DFT results

We ran PBEsol ΔSCF on r2SCAN+rVV10 geometries on a surface Ga atom (bonded to 3 O, and to Cl of the adsorbate; 0.1 Å above the adsorbate-free surface's top heavy atom; Ga-O 1.82 to 1.91 Å, Ga-adsorbate Cl 2.22 Å) beside reacted HfCl4 (split into Cl3Hf (on Ga and O) and Cl (on Ga)) on clean (010) surface of β-Ga₂O₃ (coverage 0.73 per nm²) (remark: its lab check passed, but had no case like this; the surface is metastable, as it has a lower form; its calibration, in a metal, may not carry over; other products may be lower) and found that its Ga 2p3/2 binding energy (referenced to the vacuum level of the adsorbate-free surface, calibrated to one measured line) is 1123.58 eV.